Simulation summary

Within two-component LDA, L12 scandium trialuminide in Pm-3m is found to have a positron lifetime in the perfect crystal of 159 ps. Within two-component LDA, Zr3Al in Pm-3m is found to have a positron lifetime in the perfect crystal of 156 ps. Within two-component LDA, ZrPSe in P4/nmm is found to have a positron lifetime in the perfect crystal of 222 ps.